F on O's site in amorphous Ga-Zn oxide (Ga:Zn = 1:1), at an O site originally bonded to Ga at 1.92 Å, Ga at 1.96 Å, Zn at 2.00 Å, Zn at 2.21 Å | DFT (r2SCAN) (remark: a learned potential made the glass; not checked against measurements; one site in one model) | trap depth E_c − E_t (−/+): -0.53 eV
O vacancy with one H inside, in amorphous InGeO (cation ratio In:Ge = 5:1), mean over sites | hybrid DFT (HSE06) (remark: a learned potential made the glass; not checked against measurements; the RPA puts such levels lower in energy; some of its traps are shallow in r2SCAN, and may ionise in a larger cell) | trap depth E_c − E_t (−/+): -0.88 eV | depth of the ε(+1/-1) transition level below the CBM, after any downhill hop at each charge: -1.12 eV
2H-MoS2 [P63/mmc], Ca on Mo's site | DD-RSH-CAM (remark: the carriers may be the host's own) | trap depth E_c − E_t (2−/−): 0.60 eV
nitrogen incorporated in place of oxygen in an amorphous In-Ga-O network (In-to-Ga ratio of 1 to 5), at an O site originally bonded to Ga at 1.84 Å, Ga at 1.91 Å, Ga at 1.95 Å | DD-PBE0 (remark: a learned potential made the glass; not checked against measurements, and a related check on crystals missed; one site in one model) | trap depth E_c − E_t (−/+): 1.79 eV | trap level E_t − E_v (−/+): 2.48 eV